DFT results

Compound	Space group	Functional	Result
FeNdBa2O5	#14	r2SCAN+U	ρ_calc 5.89 g/cm^3; E_compound − E_competing phases 6 meV atom⁻¹
MoSrBa2O6	#12	TASK	calculated electronic band gap 3.01 eV